DFT results

Task: estimate the PET-OMAD-S (machine-learned potential) result for Sb substituting for Te (site 2 of 4) in Hg8SeTe7 [P-42m] (1 in 14).
Answer: energy of substitution 0.78 eV

Task: estimate the r2SCAN meta-GGA result for S on the Se site in Ba4BiSe2 [I41/amd, tetragonal] (substituted fraction x = 1/8).
Answer: energy of substitution -0.07 eV

Task: estimate the r2SCAN+D3(BJ)-ATM result for Hf on the Ti site in L12 titanium trialuminide (substituted fraction x = 1/8).
Answer: energy of substitution 0.08 eV

Task: estimate the MACE-MPA-0 (machine-learned potential) result for Ge on the As site (next to 4 In) in In3Ga2As2Sb3 [C2, monoclinic] (substituted fraction x = 1/6).
Answer: energy of substitution 0.77 eV

Q: What does DFT (PBEsol) give for Zn on the Ni site in Cr3Ni [Pm-3n, cubic] (substituted fraction x = 1/8)?
A: The energy of substitution is 0.47 eV.

Q: What does SG4 give for Se on the Te site in Zr6CuTe2 [P31m, trigonal] (substituted fraction x = 1/12) (remark: doubtful: it includes the strain energy of another functional's geometry)?
A: The energy of substitution is -0.45 eV.

Q: What does r2SCAN meta-GGA give for Cu substituting for Zn (next to 3 S and 1 Te) in Cd2Zn2S3Te [Pm] (1 in 8)?
A: The energy of substitution is 1.73 eV.

Q: What does r2SCAN+D3(BJ)-ATM give for In on the Zn site (site 2 of 2) in CdHgZnS3 [Pmm2, orthorhombic] (substituted fraction x = 1/4)?
A: The energy of substitution is 1.12 eV.

Q: What does HSE06 hybrid DFT give for Pb on the In site in indium monosulfide [Pnnm, orthorhombic] (substituted fraction x = 1/16) (remark: doubtful: it includes the strain energy of another functional's geometry)?
A: The energy of substitution is 1.49 eV.

Task: estimate the HSE06 hybrid DFT result for Li on the Hg site (site 2 of 2) in Hg2SnSiAs4 [I-4, tetragonal] (substituted fraction x = 1/8) (remark: doubtful: it includes the strain energy of another functional's geometry).
Answer: energy of substitution -0.54 eV

Q: What does optB88-vdW give for Ta substituting for Nb (site 1 of 3) in Nb5Ru [C2/m] (1 in 20) (remark: doubtful: it includes the strain energy of another functional's geometry)?
A: The energy of substitution is -0.10 eV.

Q: What does DFT (PBEsol) give for Sn on the Al site in CoGa4Al [I4/mcm, tetragonal] (substituted fraction x = 1/4)?
A: The energy of substitution is 0.78 eV.

Task: estimate the DFT (PBEsol) result for P on the C site (site 2 of 2) in Zr8C3N2 [C2/m, monoclinic] (substituted fraction x = 1/6).
Answer: energy of substitution 0.60 eV

Task: estimate the MACE-MPA-0 (machine-learned potential) result for Re substituting for Cu in Cu3Sn [P63/mmc] (1 in 18).
Answer: energy of substitution 1.42 eV

Q: What does r2SCAN meta-GGA give for Cd on the Hg site in Cu2HgGeSe2Te2 [C2, monoclinic] (substituted fraction x = 1/4)?
A: The energy of substitution is -0.79 eV.

Task: estimate the r2SCAN+rVV10 result for Cl on the O site (4-fold site) in CaSc2MoO6 [R3, rhombohedral] (substituted fraction x = 1/24) (remark: doubtful: it includes the strain energy of another functional's geometry).
Answer: energy of substitution 2.64 eV

Q: What does r2SCAN+D3(BJ) give for S on the O site in SrBi2O6 [P-31m, trigonal] (substituted fraction x = 1/18)?
A: The energy of substitution is 1.92 eV.

Task: estimate the DFT (PBEsol) result for As substituting for Cd in CdIn2O4 [I41/amd] (1 in 4).
Answer: energy of substitution 1.89 eV

Q: What does r2SCAN+rVV10 give for Al on the In site (site 2 of 2) in ε-indium monoselenide (substituted fraction x = 1/16)?
A: The energy of substitution is -0.34 eV.

Q: What does HSE06 hybrid DFT give for As on the Te site (site 2 of 4) in Ge7SSe2Te4 [Cm, monoclinic] (substituted fraction x = 1/12) (remark: doubtful: it includes the strain energy of another functional's geometry)?
A: The energy of substitution is 0.65 eV.

Task: estimate the AM05 result for Pb on the In site in IGZO [R3m, rhombohedral] (substituted fraction x = 1/4) (remark: doubtful: it includes the strain energy of another functional's geometry).
Answer: energy of substitution 2.24 eV

Q: What does r2SCAN+D3(BJ) give for Pb on the Sn site in WSnS2Se2 [P-6m2, hexagonal] (substituted fraction x = 1/4)?
A: The energy of substitution is 0.79 eV.

Q: What does SevenNet-l3i5 (machine-learned potential) give for S on the O site in Cu3BiO4 [Pm-3n, cubic] (substituted fraction x = 1/16)?
A: The energy of substitution is 1.75 eV.

Task: estimate the rVV10 result for Pb on the As site in rhombohedral arsenic telluride (substituted fraction x = 1/14).
Answer: energy of substitution -0.33 eV